Computed values

[B1WC] Ga₅AlP₄Sb₂ (Pmm2), +0.75% (001) biaxial strain: calculated band-gap energy = 1.08 eV
[rVV10] ScAlSb2S6 (R3m) (remark: without LO-TO splitting): highest phonon wavenumber at q = 0 (without LO–TO splitting) = 356 1/cm
[r2SCAN+SOC] Pt₃In (P6₃/mmc): enthalpy of formation = -0.34 eV/atom
[r²SCAN] Pd₅In₇ (I4mm) (remark: without LO-TO splitting): highest phonon wavenumber at q = 0 (without LO–TO splitting) = 199 1/cm